DFT results

PET-OMAD-S (machine-learned potential) run on monoclinic Ca₃Hg₂AsP₃ (Cm) finished: V/N = 21.8 A^3/atom
r2SCAN run on Y6Ru4ZnCd (P4/mmm), at 3 GPa finished: V/N = 20.5 A^3/atom
PBEsol run on cubic NbMn₂Ga (Fm3̄m), ferromagnetic (001) planes stacked antiferromagnetically finished: V/N = 12.8 A^3/atom
HSEsol run on tetragonal Ba₂SrTlO (P4/mmm) finished: V/N = 30.5 A^3/atom